Q: What does r2SCAN+rVV10 give for Bi1 Cd2 Cl8 Na1 (P2/m, #10)?
A: The effective mass of electrons is 0.65 mₑ.

Task: estimate the r2SCAN result for F3 K1 Sn1 (P-1, #2).
Answer: effective mass of electrons 3.10 mₑ